DFT results

Compound & Space group & Functional & Remark & Result & observed \\
\hline
low cristobalite (SiO$_{2}$) & - & the RPA on formation and cohesion (on r2SCAN's orbitals) & - & ACFDT-RPA formation energy -3.05 eV/atom; E$_{coh}$ (RPA) 6.17 eV/atom & formation enthalpy = -909.5 kJ/mol (α-cristobalite, 298 K), cohesive energy = 6.377 eV per atom (α-cristobalite, 0 K) \\
Y$_{2}$PtZn & #11 & the RPA on formation and cohesion (on r2SCAN's orbitals) & - & ACFDT-RPA formation energy -0.855 eV/atom; E$_{coh}$ (RPA) 4.66 eV/atom & - \\
NaRhPb$_{2}$ & #63 & the RPA on formation and cohesion (on r2SCAN's orbitals) & - & ACFDT-RPA formation energy -0.13 eV/atom; E$_{coh}$ (RPA) 3.30 eV/atom & - \\
Ca$_{3}$N$_{2}$ & #164 & the RPA on formation and cohesion (on r2SCAN's orbitals) & - & ACFDT-RPA formation energy -0.74 eV/atom; E$_{coh}$ (RPA) 3.58 eV/atom & Ca3N2 (Ia-3): formation enthalpy = -431 kJ/mol (single crystal, 298 K) \\
Mg$_{2}$InSbO$_{6}$ & #146 & the RPA on formation and cohesion (on r2SCAN's orbitals) & from fcc In & ACFDT-RPA formation energy -2.29 eV/atom & - \\
BaSn3S4 & R-3m & the RPA on formation and cohesion (on r2SCAN's orbitals) & from white Sn & ACFDT-RPA formation energy -0.90 eV/atom & - \\
D024 ZrPt3 & P63/mmc & the RPA on formation and cohesion (on r2SCAN's orbitals) & from hcp Zr & ACFDT-RPA formation energy -1.11 eV/atom & formation enthalpy = -552 kJ/mol, or -1.43 eV/atom (298 K) \\
olivine-type Ca$_{2}$SiS$_{4}$ & - & the RPA on formation and cohesion (on r2SCAN's orbitals) & - & ACFDT-RPA formation energy -1.78 eV/atom; E$_{coh}$ (RPA) 4.42 eV/atom & - \\
NaBC & #194 & the RPA on formation and cohesion (on r2SCAN's orbitals) & - & ACFDT-RPA formation energy -0.14 eV/atom; E$_{coh}$ (RPA) 4.71 eV/atom & - \\
ilmenite-type MnGeO$_{3}$ & #148 & the RPA on formation and cohesion (on r2SCAN's orbitals) & from α-Mn and O2 molecules & ACFDT-RPA formation energy -1.977 eV/atom & - \\
gibbsite Al(OH)3 & P21/c & the RPA on formation and cohesion (on r2SCAN's orbitals) & - & ACFDT-RPA formation energy -1.90 eV/atom; E$_{coh}$ (RPA) 4.41 eV/atom & formation enthalpy = -613.7 kcal/mol for Al2O3(H2O)3 (gibbsite, 298 K), cohesive energy = 716.42 kcal/mol (enthalpy of atomisation at 298.15 K) \\
barite-type BaSeO$_{4}$ & - & the RPA on formation and cohesion (on r2SCAN's orbitals) & - & ACFDT-RPA formation energy -1.95 eV/atom; E$_{coh}$ (RPA) 4.28 eV/atom & formation enthalpy = -280 kcal/mol (298 K) \\
MgBe$_{2}$Te$_{3}$ & #36 & the RPA on formation and cohesion (on r2SCAN's orbitals) & - & ACFDT-RPA formation energy -0.71 eV/atom; E$_{coh}$ (RPA) 3.11 eV/atom & - \\
BaSr3Si4O12 & C2 & the RPA on formation and cohesion (on r2SCAN's orbitals) & - & ACFDT-RPA formation energy -3.24 eV/atom; E$_{coh}$ (RPA) 5.92 eV/atom & - \\
Ca2TiO4 & I4/mmm & the RPA on formation and cohesion (on r2SCAN's orbitals) & from hcp Ti & ACFDT-RPA formation energy -3.29 eV/atom & - \\
Ba$_{3}$N$_{2}$ & #167 & the RPA on formation and cohesion (on r2SCAN's orbitals) & - & ACFDT-RPA formation energy -0.436 eV/atom; E$_{coh}$ (RPA) 3.42 eV/atom & Ba3N2 (phase not stated): formation enthalpy = -364 kJ/mol (298 K) \\